Simulation summary

With PBEsol on HSE06 geometries, we obtain for a Cr dopant on a Zr site in baddeleyite (ZrO2) (charge -1, spin 3/2, about C1 symmetry, nucleus: Zr with 7 O at 2.05 to 2.31 Å, 3.3 Å from the atom with the most spin) (remark: not checked against measurements) a ⁹¹Zr nuclear quadrupole coupling constant (NQCC) of -28.1 MHz.

Calculations on F on O's site next to Sr on Hf's site in HfZrO4 (Pc) (polar orthorhombic phase, Hf and Zr in alternate (001) planes, charge 0, spin 1/2, on the O site with 2 Hf and 1 Zr at a mean 2.11 Å, about C1 symmetry, nucleus: Zr with 7 O at 2.06 to 2.21 Å, 3.18 Å from the atom with the most spin) with r2SCAN on HSE06 geometries (remark: this charge is never the stable one; the defect's images may have set the spin's place) yield a ⁹¹Zr nuclear quadrupole coupling constant (NQCC) of 19.0 MHz and a net spin within the atom's Voronoi cell of -0.007 electrons.